MnBiSbO6 (No. 149)
functional: SCAN
near-Fermi-level density of states (DOS, window half-width ≈ 0.4 eV): 0.135 states/eV per atom
electron spin polarization in an energy window around EF: 92.19 %
largest local magnetic moment (spin contribution): 4.512 μB

MoRhAl (No. 107)
functional: PBEsol
near-Fermi-level density of states (DOS, window half-width ≈ 0.2 eV): 0.622 states/eV per atom
average Fermi velocity: 2.934 10⁵ m/s
VRH shear modulus G: 119.4 GPa
VRH Young's modulus: 304.8 GPa
unscreened plasma energy averaged over polarisation directions: 3.641 eV
basal-plane Drude plasma energy ħω_p: 4.044 eV

Ti2W5 (No. 166)
functional: PET-OMAD-S (machine-learned potential)
bulk modulus B0: 226 GPa

MnCo3Ga2 (P2/m)
functional: r²SCAN
cell parameter a: 4.015 Å
length of lattice vector b: 2.904 Å
lattice parameter c: 6.343 Å
ρ: 8.785 g/cm³
average nearest-neighbour interatomic distance: 2.452 Å
average distance d_avg from Mn to the 14 nearest atoms: 2.638 Å

Rh2In2Sn (No. 164), -1.5% (0001) biaxial strain
functional: r²SCAN
lowest zone-center optical phonon frequency (negative if imaginary): 118.4 1/cm

MgZnS2 (R3m), on the lattice of MgZnSe2
functional: DSH
calculated Eg^dir: 3.650 eV

Hf2CoN (No. 63), uniaxial strain ∥ [010]: -2.4%, transverse dimensions constant
functional: r²SCAN
remark: without LO-TO splitting
highest phonon wavenumber at q = 0 (without LO–TO splitting): 511 1/cm

K2Ca2BiAs (No. 99)
functional: rMS-RPBEl
conduction-band effective mass: 0.20 m_0

GaB4As3PSb (No. 1)
functional: HSE06
calculated bandgap: 1.5 eV

ScAuZnAl (No. 216)
functional: PBEsol
Debye temperature from elastic constants: 269.8 K

GaAl3As2Sb2 (P3m1)
functional: HSE06
calculated bandgap: 0.4 eV

VInSbF6 (No. 143)
functional: r2SCAN+rVV10
magnetic moment per atom: 0.3 μB per atom

GaAlNP (No. 156)
functional: MS-B86bl
formation enthalpy: -0.3 eV/atom

Hf3VAl2C2 (No. 156)
functional: HSE06
remark: without LO-TO splitting
highest phonon wavenumber at q = 0 (without LO–TO splitting): 640 1/cm

Na6OTe2 (Fm-3m)
functional: PBEsol
remark: without LO-TO splitting
highest phonon wavenumber at q = 0 (without LO–TO splitting): 420 1/cm

BeZn2STe2 (P63mc), -3% biaxial strain in the (11-20) plane
functional: r²SCAN
strain energy: 16.44 meV/atom
mean in-plane stress (negative in compression): -3.714 GPa